Simulation summary

crystal  case  method  remark  result
hydroxylated monoclinic ZrO₂ (1̄11) surface with a bridging OH density of 4.5 nm⁻²  reaction O-H* + SiMe2(NMe2)2 → O-SiMe2(NMe2)* + HNMe2 (SiMe2(NMe2)2 = bis(dimethylamino)dimethylsilane), A = 1.33 nm² per cell  ωB97M-V//r²SCAN+rVV10  r2SCAN+rVV10 missed its lab check on barriers  ETS relative to the separated reactants -0.59 eV
H_i in a-In-Ga-O (In:Ga = 3:1)  mean across sites  HISS + transition-state theory with r²SCAN prefactors  a learned potential made the glass; not checked against measurements; in r2SCAN it would probably ionise first at some sites  common logarithm of the jump frequency in s⁻¹ for the lowest-barrier H migration step among metal cations, charge state -1, at 100 °C 2.3; common logarithm of the jump frequency in s⁻¹ for the lowest-barrier H migration step among metal cations, charge state -1, at 250 °C 5.3; common logarithm of the jump frequency in s⁻¹ for the lowest-barrier H migration step among metal cations, charge state -1, at 400 °C 7.0
surface-hydroxylated m-HfO₂(1̄11) (2.3 OH_t and 2.3 OH_br per nm²)  surface Hf atom (bonded to 6 O, and to Cl of the adsorbate; 2.0 Å below the adsorbate-free surface's top heavy atom; one of 3 alike) beside the adsorbed product of the step O-H* + MoOCl4 → O-MoOCl3* + HCl, adsorption density 0.76 nm⁻²  PBEsol ΔSCF on r²SCAN+rVV10 geometries  its lab check passed, but had no case like this; the product may have lower forms; less sure for a transition metal in a compound  hafnium 4f7/2 core-electron binding energy shift (ΔCEBE) from the same level in the substrate 0.20 eV
a-InGaZnO₄ (low density, 5.24 g/cc)  O atom (neighbours Ga at 1.89 Å (which has 4 O), Ga at 1.91 Å (5 O), Zn at 2.04 Å (4 O), In at 2.42 Å (5 O)), quenched sample no. 2, free of defects, convolved with a 1 eV broadening function, energies calibrated on the observed peak of ZnO  LAK with a full core hole on r²SCAN geometries  such values missed their lab check; a learned potential made the glass  O K-edge XANES onset energy at σ = 0.25 Mb 532.75 eV; O K-edge absorption centroid position in the 528–548 eV window 538.40 eV; photon energy of the 1st of 2 absorption maxima at the oxygen K edge 534.6 eV; position of the 2nd of 2 oxygen K-edge absorption peaks 541.8 eV
F-43m 3C-SiC with P impurities filling 3.7% of the C sites (N_P = 1.8×10²¹ cm⁻³)  periodic dopants in the neutral charge state, lattice vectors of the r2SCAN-relaxed undoped host, spin-orbit effects omitted  LAK on r²SCAN geometries  not checked against measurements  rms electron–impurity matrix element times supercell volume at momentum transfer 0.96 Å⁻¹, 0.89 eV from the band edge 52 eV Å³
encounter complex of SiH(CH₃)₃ and SiHCl preceding the gas-phase insertion that yields CH₃Si(CH₃)₂SiH₂Cl  spin-zero state  ωB97M-V//ωB97X-D3(BJ)  not checked against measurements  enthalpy relative to the separated reactants at 298 K -39.5 kJ mol⁻¹
the gas-phase reaction [GaI3]2 → 2 GaI3  -  CCSD(T)//PBE0-D3(BJ)  -  dissociation enthalpy at 298 K 75.3 kJ mol⁻¹
perovskite cell of 4 SrTiO₃ units with 1 of its titanium atoms replaced by hafnium  P1 film in (110) orientation, strained 0% along both in-plane directions, a ≤ b in the pseudocubic basis  r²SCAN+rVV10  not checked against measurements; for one orientation of the dopants  unit-cell edge length a 3.939 Å; unit cell parameter b 3.945 Å; lattice parameter c 3.946 Å; V per formula unit 61.32 Å3; average cation–anion–cation bond angle between linked octahedra 167.5 °; max(abs(α − 90°), abs(β − 90°), abs(γ − 90°)) 0.1 °
2H-WSe₂:Ta (P63/mmc, [Ta] = 6.7×10²⁰ cm⁻³, 4.17% of W sites)  non-SOC calculation, bulk layered phase, ordered array of charge-neutral dopants, undoped lattice constants from r2SCAN+rVV10  r²SCAN on r²SCAN+rVV10 geometries  not checked against measurements  no. of itinerant holes per dopant atom 1
amorphous In-Ga-Zn oxide (In:Ga:Zn = 1:2:1)  O atom (bonded to 2 Ga and 1 Zn; 3.17 Å from the defect) at interstitial H (charge +1; as a hydroxyl; nearest metals In at 2.5 Å, Ga at 2.5 Å, In at 2.6 Å, Ga at 3.0 Å and Ga at 3.0 Å)  r²SCAN  not checked against measurements; a learned potential made the glass; includes a lasting rearrangement of the glass; without the cell's charged background, about 0.2 eV higher per unit of positive charge; with the core hole its sign may differ  initial-state O 1s core-level binding energy shift relative to the O average in the defect-free film 0.34 eV; initial-state oxygen 1s core-electron binding energy minus that of the same atom without the defect 0.19 eV
atomic H adsorbed on Mo(110) precovered with 6.2 Br per nm²  1.12 nm² cell  optB88-vdW//rev-vdW-DF2  the same calculation in rev-vdW-DF2 missed its lab check on clean surfaces  formation energy relative to H₂(g) -0.58 eV; coverage-induced change in adsorption energy from the clean surface (positive if weaker) 0.09 eV
CH3CH2OH adsorbed on Rh(111)  -  rev-vdW-DF2  -  ZPE change on adsorption 0.02 eV; net QTAIM charge on the adsorbate 0.05 e; ΔΦ upon adsorption (1 adsorbate per 1.01 nm²) -0.87 eV; highest harmonic vibrational frequency of the adsorbate 3512 cm⁻¹
amorphous indium gallium zinc oxide with an atomic ratio of In:Ga:Zn = 2:1:1  Ga atom (bonded to 4 O; 3.74 Å from the defect) at an O vacancy (charge 0; the missing O was bonded to 2 In and 2 Zn; nearest metals Zn at 1.6 Å, Zn at 1.9 Å, In at 2.1 Å, In at 2.5 Å and Ga at 3.4 Å)  r²SCAN  not checked against measurements; a learned potential made the glass; with the core hole its sign may differ  initial-state Ga 1s core-level binding energy shift relative to the Ga average in the defect-free film 0.16 eV; initial-state gallium 1s core-electron binding energy minus that of the same atom without the defect 0.05 eV
gas-phase ion-pair formation e⁻ + CuCp(CNMe) → Cu(CNMe)⁺ + Cp⁻ + e⁻  CNMe: methyl isocyanide  r²SCAN-D4//ωB97X-D3(BJ)  not checked against measurements  Eth (thermochemical, 0 K) 7.92 eV
the gas-phase dissociative ionization e⁻ + MnMe(CO)3 → MnMe(CO)2 + CO⁺ + 2 e⁻  -  B2GP-PLYP-D3(BJ)//ωB97X-D3(BJ)  not checked against measurements; a ground state's spin is unsure; spin-contaminated  Eth (thermochemical, 0 K) 15.95 eV
the gas-phase dissociative ionization e⁻ + HfCl2(OtBu) → HfCl2⁺ + OtBu + 2 e⁻  -  B2GP-PLYP-D3(BJ)//ωB97X-D3(BJ)  not checked against measurements  Eth (thermochemical, 0 K) 13.02 eV
amorphous Ga-Zn oxide (Ga:Zn = 5:1)  O atom (bonded to 2 Ga and 1 Zn at 1.84 to 2.11 Å), defect-free, quenched sample 2  r²SCAN  such values missed their lab check; a learned potential made the glass  nuclear quadrupole coupling constant C_Q of ¹⁷O 5.04 MHz; ηQ 0.48
niobium substituting for molybdenum next to one hydrogen adatom in free-standing monolayer 2H-MoTe₂  -  HSE  the same atoms are lower as another defect; such sites, shapes and spins missed their lab check  net spin magnetic moment (q = +1) 1 μB; nearest-neighbour Nb–H distance in charge state +1 1.83 Å; atomic charge of Nb by Bader partitioning, total charge +1 1.19 e; nearest-neighbour H–Nb distance in charge state +1 1.83 Å; atomic charge of H by Bader partitioning, total charge +1 -0.24 e; net spin magnetic moment (q = 0) 0.0 μB
hydroxylated anatase TiO2(001), with 4.7 terminal OH per nm²  etch step *Ti + *OH + HF(g) + HF(g) → *Ti-F + HF(g) + H2O(g) (HF turning OH into H2O, with a second HF as the proton's relay), 1.28 nm² cell  transition-state theory on HSE06-D3(BJ)//r²SCAN+rVV10  not checked against measurements; the products lie above the transition state  log10 of the unimolecular rate constant in s⁻¹ at 25 °C, adsorbed state to transition state 4.1; log10 of the unimolecular rate constant in s⁻¹ at 250 °C, adsorbed state to transition state 7.3; log10 of the unimolecular rate constant in s⁻¹ at 600 °C, adsorbed state to transition state 9.0
Σ19(116)[11̄0] symmetric tilt GB in bcc Nb  -  r²SCAN  not checked against measurements  work of separation relative to the crystal's relaxed free surfaces 3.96 J m-2; bulk W_sep on the GB planes 5.09 J m-2
2H-WSe₂:V (P63/mmc, [V] = 5.0×10²⁰ cm⁻³, 3.12% of W sites)  non-SOC calculation, bulk layered phase, ordered array of charge-neutral dopants, undoped lattice constants from r2SCAN+rVV10  LAK on r²SCAN+rVV10 geometries  not checked against measurements; the sampled k-points may miss some valleys  EV − EF 0.226 eV; Fermi level position below the conduction band minimum 1.379 eV
gaseous Os(OH)⁻  quintet, anion of: hydroxoosmium  ωB97M-V//ωB97X-D3(BJ)  -  triplet energy relative to the quintet (without ZPE) 0.43 eV
Ta(110) whose terrace holds 0.8 Cl atoms per nm²  etch step *TaCl3 + *Cl → TaCl4(g) (the Ta is an adatom, and takes Cl from the terrace), surface area of 1.23 nm² per cell  RPBE//r²SCAN+rVV10  not checked against measurements; a higher saddle may lie on the way; the open-shell product is less sure  effective barrier including desorption, defined as the largest rise from any state to a later state 3.11 eV
one Li atom on free-standing pristine monolayer 1T-TiS2  at the transition state for passing through  r²SCAN+rVV10  -  distance from the sheet's mid-plane 0.00 Å; QTAIM charge of Li 0.85 e; m_Hirshfeld(Li) 0.00 μB; total magnetic moment 1 μB; shortest Li–S interatomic distance 2.29 Å; shortest Li–Ti interatomic distance 2.38 Å